Simulation summary

Crystal  Case  Method  Remark  K_VRH [GPa]  Polycrystalline shear modulus in the Hill approximation [GPa]
polar orthorhombic (Pca21) ZrO2 with Al on 6.25% of the cation sites and compensating vacancies on 1.56% of the O sites, with the dopants filling adjacent cation planes in turn, normal to the polar phase's c axis  stress-free, Zr30Al2O63 cell  DFT-LDA  not checked against measurements  213  100
HfO2 (polar orthorhombic Pca2₁) doped with Eu on 18.8% of the cation sublattice and charge-balanced by vacancies on 4.69% of O sites  no applied stress, one SQS realization with cell contents Hf26Eu6O61  GGA-PBEsol  not checked against measurements; the polar phase is strongly distorted; a more distorted form of the stress-free polar phase is lower  193  80
HfO2 (polar orthorhombic Pca2₁) doped with K on 6.25% of the cation sublattice and charge-balanced by vacancies on 4.69% of O sites  no applied stress, one SQS realization with cell contents Hf30K2O61  DFT-LDA  not checked against measurements; the polar phase is strongly distorted  206  91
Pca2₁ Hf0.5Zr0.5O2 with Sr on 3.12% and Ta on 6.25% of the cation sites  no applied stress, one SQS realization with cell contents Zr15Hf14Ta2SrO64  GGA-PBEsol  not checked against measurements  206  104
HfO2 in the polar orthorhombic Pca2_1 structure with Se substituted on 1.56% of the anion sites  no applied stress or strain, modeled with a Hf32O63Se cell  DFT-LDA  not checked against measurements  231  114
Pca2₁ HfO2 with Si on 6.25% and Ti on 6.25% of the cation sites  no applied stress, one SQS realization with cell contents Hf28Si2Ti2O64  r²SCAN  not checked against measurements; the polar phase is strongly distorted; uncertain, as one strain is very soft  152  67
Pca2₁ ZrO2 with La on 12.5% and Mo on 6.25% of the cation sites  no applied stress, one SQS realization with cell contents Zr26La4Mo2O64  GGA-PBEsol  not checked against measurements; uncertain, as one strain is very soft  170  76
tetragonal (P42/nmc) Hf0.5Zr0.5O2 with Al on 6.25% of the cation sites and P on 6.25% of the cation sites  stress-free, one quasi-random Hf14Zr14Al2P2O64 cell  r2SCAN+rVV10  not checked against measurements; the tetragonal cell is distorted, and is tetragonal only on average  203  54
Hf0.5Zr0.5O2 in the polar orthorhombic Pca2_1 structure with S substituted on 1.56% of the anion sites  no applied stress, one SQS realization with cell contents Hf16Zr16O63S  GGA-PBEsol  not checked against measurements  209  105
Pca2₁ ZrO2 with Ge on 6.25% and Sn on 6.25% of the cation sites  no applied stress, one SQS realization with cell contents Zr28Ge2Sn2O64  GGA-PBEsol  not checked against measurements; uncertain, as one strain is very soft  167  81
Hf0.75Zr0.25O2:Ti (Pca2₁, Ti on 3.12% of cation sites)  no applied stress, one SQS realization with cell contents Hf23Zr8TiO64  GGA-PBEsol  not checked against measurements  211  109
tetragonal (P42/nmc) HfO2 with S on 6.25% of the anion sites  stress-free, Hf32O60S4 cell  r2SCAN+rVV10  not checked against measurements; the tetragonal cell is distorted, and is tetragonal only on average  187  64